{"formula": "Al₂O₃ (aluminium oxide)", "case": "primary knock-on aluminum atom, corundum phase, site bonded to 6 oxygen atoms, 190-atom box at 0 K, one simulation with 39.1 eV transferred to the atom, knock-on in the [0.22 -0.47 0.25 1] direction, 41° from head-on with a bonded neighbor, initial line of flight missing the aluminum atom 2.6 Å ahead by 0.7 Å", "xc": "r²SCAN", "remark": "not checked against measurements", "E_stored (relaxed defect configuration) [eV]": 3.71}
{"formula": "ZrCp(NMe2)3 adsorbed on amorphous HfO2 with 6.7 F per nm²", "case": "non-dissociative adsorption, θ = 0.84 nm⁻²", "xc": "HSE06-D3//r2SCAN+rVV10", "remark": "not checked against measurements; one small patch, and a learned potential made the glass; the surface is metastable, as it has a lower form", "energy of adsorption, negative when adsorption is favorable [eV]": -2.58}
{"formula": "Mg_4 on clean AlN(10-10)", "case": "lowest-energy structure found, unreacted with the surface", "xc": "PBEsol", "remark": "the same calculation in r2SCAN+rVV10 missed its lab check; a much lower form may have been missed; the flat form isn't level", "binding energy per atom relative to isolated adatoms (positive = bound) [eV]": 0.20, "reaction energy for cluster(N) → cluster(N−1) + isolated adatom, all adsorbed [eV]": 0.72, "formation energy per atom with respect to bulk metal [eV]": 0.08, "per-atom atomisation energy of the adsorbed cluster into gas-phase atoms, leaving the clean slab [eV]": 1.63, "E_2 + E_2 − E_N (adsorbed clusters, N the total number of atoms) [eV]": 0.79}
{"formula": "cubic lanthanum(III) oxide", "sg": "Ia-3", "case": "F-on-O substitution (FO)", "xc": "DD-RSH-CAM", "remark": "this charge state isn't settled", "closest fluorine–lanthanum distance, charge state -1 [Å]": 2.48, "fluorine displacement from the lattice site in the -1 charge state [Å]": 0.16}
{"formula": "sinoite (disilicon dinitride oxide)", "case": "Ni-on-Si substitution (NiSi), charge +1, spin 5/2, about C1 symmetry, nucleus: Si with 1 O at 1.61 Å and 3 N at 1.70 to 1.75 Å, 3.06 Å from the atom with the most spin", "xc": "r2SCAN on HSE06 geometries", "net unpaired spin inside the atomic Voronoi polyhedron [electrons]": 0.005}
{"formula": "YAl₃N₄", "sg": "Cm", "case": "K-on-Y substitution (KY), ordered alloy", "xc": "HSE06", "0–0 transition energy for electron capture starting from charge state -1 [eV]": 1.89, "Franck–Condon shift for electron capture at charge -1 [eV]": 0.84, "mean phonon energy ħω for electron capture at q = -1 [meV]": 65, "lower-bound Huang-Rhys factor for capture of an electron by the defect with charge -1": 12.8, "classical barrier for nonradiative electron capture in the -1 charge state [eV]": 0.34, "photoluminescence peak energy for radiative recombination of a conduction-band electron with the defect in charge state -1 [eV]": 1.06}
{"formula": "amorphous gallium zinc oxide with an atomic Ga:Zn ratio of 1:5", "case": "Zn atom (bonded to 4 O at 1.95 to 2.03 Å), non-defective cell, melt-quench realization 5", "xc": "r²SCAN", "remark": "such values missed their lab check; a learned potential made the glass", "⁶⁷Zn quadrupole coupling constant (C_Q) [MHz]": 31.9, "quadrupole asymmetry parameter η": 0.25}
{"formula": "single interstitial Ti atom in a-HfO₂", "case": "charge state q = +2, electron chemical potential at midgap, average over the cells' most stable sites", "xc": "DD-PBE0 on r2SCAN geometries", "remark": "not checked against measurements; a learned potential made the glass; an electronic state is unsure; the glass settled further in some cells", "solution energy referenced to the isolated Ti atom [eV]": -6.51}
{"formula": "γ-InSe (R3m) with 3.12 % of the Se atoms substituted by As, i.e. 5.3×10²⁰ As per cm³", "case": "bulk van der Waals crystal, ordered neutral dopants on the site next to 3 In in the layer's lower half along z, lattice fixed at undoped-host r2SCAN+rVV10 values, 3m site, without spin-orbit coupling", "xc": "TASK on r2SCAN+rVV10 geometries", "remark": "not checked against measurements; another form is close in energy, and other methods may prefer it", "rms hole–defect scattering matrix element of the dopant multiplied by supercell volume Ω, for q = 0.52 Å⁻¹ at 0.36 eV from the valence band maximum [eV Å³]": 240}
{"formula": "elementary step MoOCl₄* → MoCl₄* + O* on CO-covered Mo(110) with 10.7 preadsorbed CO per nm²", "case": "slab area 1.12 × 10⁻¹⁴ cm² per cell", "xc": "RPBE//rev-vdW-DF2", "remark": "this method puts whole depositions too far uphill; a pose with a barely broken bond is lower; an adsorbed state may be short-lived; it may split as it lands; a ligand has nearly left the adsorbed molecule", "reaction energy E_rxn, non-interacting separate adsorbates [eV]": 0.66}
{"formula": "a single Bi adatom at a B step (with a triangular microfacet) of Ir(111)", "xc": "PBEsol", "remark": "the same calculation in r2SCAN+rVV10 missed its lab check on barriers", "terrace hopping barrier, upper terrace [eV]": 0.245, "diffusion barrier for hopping along the lower step edge [eV]": 0.630, "downhill hopping barrier across the step, from the upper edge [eV]": 0.612, "Schwoebel barrier for hopping over the step edge (descent saddle less terrace saddle) [eV]": 0.186}
{"formula": "amorphous indium zinc oxide with an atomic In:Zn ratio of 1:2", "case": "O atom (bonded to 4 Zn; 3.68 Å from the defect) at interstitial H (charge -1; as a hydroxyl; nearest metals Zn at 2.2 Å, Zn at 2.4 Å, Zn at 2.5 Å, Zn at 2.5 Å and Zn at 2.6 Å)", "xc": "r²SCAN", "remark": "not checked against measurements; a learned potential made the glass; it may ionize in a larger cell; metals trap two of the electrons, and in HSE06 such forms are almost never as stable as charge +1; includes a lasting rearrangement of the glass; without the cell's charged background, about 0.2 eV higher per unit of positive charge; with the core hole its sign may differ", "initial-state oxygen 1s core-electron binding energy minus its mean value in the film without defects [eV]": 0.10, "initial-state contribution to the O 1s binding energy shift, referenced to the same atom with no defect present [eV]": 0.28}